Calculated properties

Calculations on Ba6Ni2S3O5 (space group C2) with r2SCAN (remark: doubtful: it includes the strain energy of another functional's geometry) yield an alloy formation enthalpy from the R-3c parent compounds Ba3NiO4 and Ba3NiS4 of 82.24 meV atom⁻¹.
With r2SCAN, we obtain for Ba6Ni2S7O (space group C2) (remark: doubtful: it includes the strain energy of another functional's geometry) an alloy formation enthalpy from the R-3c parent compounds Ba3NiO4 and Ba3NiS4 of 46.30 meV atom⁻¹.